Computed values

HSE06-D3(BJ)//r²SCAN+rVV10 with a ωB97M-V cluster correction predicts that the reaction S-H* + TiCl4 → S-TiCl3* + HCl (first ligand exchange) on Ge(100)-(2×1) with each dimer carrying SH on one atom and H on the other, SH always on the same side of the row (A = 1.28 nm² per surface cell) (remark: r2SCAN+rVV10 missed its lab check on barriers) has a barrier height referenced to the adsorbed state of 0.98 eV, a transition state energy with respect to the isolated reactants of 0.37 eV, a reverse activation barrier measured from the adsorbed final state of 0.20 eV and an overall energy barrier including desorption (largest rise from any state to a later one) of 0.98 eV. rev-vdW-DF2//r²SCAN+rVV10 gives the etch step (*NH)SiF(CH3)2 + HF(g) + H2O(g) → *NH2 + H2O(g) + SiF2(CH3)2(g) (HF breaking the last Si-N back bond, with H2O as the proton's relay) on α-cristobalite SiO2(101) at a single-silanol coverage of 4.9 groups/nm² (simulation cell of 1.63 nm²) (remark: r2SCAN+rVV10 missed its lab check on barriers; a higher saddle may lie on the way) an E_act (adsorbed reactants → TS) of 0.73 eV, a barrier height relative to the separated reactants of -0.62 eV, an E(TS) − E(adsorbed products) of 0.78 eV and an overall energy barrier (largest increase from any state to a subsequent one, including desorption) of 0.82 eV. HSE06-D3(BJ)//r²SCAN+rVV10 with a ωB97M-V cluster correction predicts that the etch step (*Si)SiCl3 → *SiCl + SiCl2(g) (SiCl2 leaving; once the site has reacted with 2 HCl) on H-terminated Si(110) (one H per surface Si atom) (simulation cell of 1.25 nm²) (remark: r2SCAN+rVV10 missed its lab check on barriers; a higher saddle may lie on the way; a lower path may exist; other bonds change too) has a reaction barrier height of 0.62 eV.